Calculated properties

* AsTe2, slab cut parallel to the (0001) plane, around 11 angstroms thick, outermost tellurium swapped out for sulfur: LDA (remark: doubtful) work function 5.54 eV
* Y3PdCu2 in P4/mmm, (110) surface, 7.3 Å film: mBEEF work function 3.27 eV
* Hf2ZrTiTe8 in C2/m, sheet, 2 layers: HSE06+D3(BJ) work function 4.85 eV
* CuMgNiSc in #216, (110)-oriented surface, 6.6 Å slab: HSE06 work function 3.61 eV
* RuCu, (11-20) film, about 8 Å thick, with Mn for the outermost Ru: r²SCAN (remark: doubtful) work function 4.11 eV
* BaSr2Pd in Cmcm, (001) surface, 15.5 Å film: HSE06 work function 2.43 eV
* Zr6Zn5In in Immm, (001) surface, 6.5 Å film: HSE06 work function 3.84 eV
* Cl4NaOTa, neutral Na monovacancy (V_Na) in a sheet, 28-atom simulation cell: HSE06 work function 8.53 eV
* B4Nb2Sc in #71, (010)-oriented surface, 8.4 Å slab: r2SCAN+rVV10 work function 4.33 eV
* AlCuNiZn in #216, (110)-oriented surface, 4.1 Å slab: LDA work function 4.47 eV
* TiTa2Si2 in P4/mbm, (100) surface, 13.2 Å film: PBEsol work function 4.37 eV
* PtSeTe in #12, (010)-oriented surface, 9.9 Å slab: r²SCAN work function 5.10 eV
* CuNb5Pt4 in #123, (110)-oriented surface, 7.9 Å slab: r²SCAN work function 4.42 eV
* AgAu5 in #189, (10-10)-oriented surface, 12.9 Å slab: PBEsol work function 5.02 eV
* Nb2PtS6, neutral Nb monovacancy (V_Nb) in a sheet, 27-atom simulation cell: MS-B86bl work function 4.96 eV
* ordered Ba0.5Ca0.5F in #166, (10-10)-oriented surface, 7.5 Å slab: PBEsol+D3 work function 2.49 eV
* Hf2PdSi2 in C2/m, (100) surface, 17.9 Å film: AM05 work function 3.74 eV
* Cu2Se4Si in #121, (101)-oriented surface, 14.2 Å slab: r2SCAN+SOC work function 5.68 eV
* Mo5Nb in #12, (010)-oriented surface, 4.5 Å slab: r2SCAN+SOC work function 4.41 eV
* Ge3NiPt2Ti3 in #156, (11-20)-oriented surface, 6.2 Å slab: r2SCAN+rVV10 work function 4.38 eV
* Al5MoRu6 in #71, (001)-oriented surface, 12.7 Å slab: r2SCAN+D3(BJ) work function 4.72 eV
* ZrTe in P4/nmm, sheet, 2 layers: vdW-DF3-opt2 work function 3.84 eV
* Ba2Zn, slab cut parallel to the (110) plane, around 12 angstroms thick, outermost barium swapped out for calcium: PBEsol work function 2.99 eV
* CaGaInLa in #216, (110)-oriented surface, 10.7 Å slab: MVS work function 3.11 eV